Calculated properties

Within GW (G₀W₀@PBEsol), monoclinic ordered Cd0.6Zn0.4Se0.6Te0.4 (Cm, no. 8) (under uniaxial strain of -1.5% in the [100] direction) is found to have a computed smallest direct gap of 1.183 eV.
Within HSE06, rhombohedral Al2GaB2Sb5 (R3m, no. 160) is found to have a computed smallest direct gap of 0.198 eV.